Simulation summary

Compound  System  Functional  Remark  XPS chemical shift of Hf 4f7/2 from the substrate component [eV]  Hf 4f7/2 BE shift from the substrate line (initial-state part only) [eV]  Final-state contribution to the Hf 4f7/2 core-level shift relative to the substrate peak [eV]
hydroxylated m-HfO2(-111) surface with terminal OH, bridging OH and H2O coverages of 2.3, 2.3 and 2.3 nm⁻²  surface Hf atom (bonded to 6 O, and to F of the adsorbate; 2.7 Å below the adsorbate-free surface's top heavy atom; one of 2 alike) beside reacted hexafluorobutadiene (split into F (on Hf) and C4F5 (on O)), 0.76 nm⁻² coverage  r²SCAN ΔSCF on r²SCAN+rVV10 geometries  its lab check passed, but had no case like this; other products may be lower; less sure for a transition metal in a compound  0.11  -0.01  0.12